Simulation summary

Formula	Symmetry	Case	Method	Remark	Result
Al3CuLa2CaGe2	Amm2, no. 38	-	AM05	-	density of states within about 0.2 eV of the Fermi energy 0.448 states/eV per atom
RbHCl2	I4/mcm, no. 140	-	LDA	doubtful: it includes the strain energy of another functional's geometry	heat of formation -1.47 eV/atom
Zr-Pd-Zn compound Zr2PdZn	P4/mmm, no. 123	-	GGA-PBEsol	-	heat of formation -0.45 eV/atom
Cd2MgS2Se	I-4m2, no. 119	+0.8% biaxial strain in the (001) plane	r2SCAN0	-	theoretical bandgap energy 3.35 eV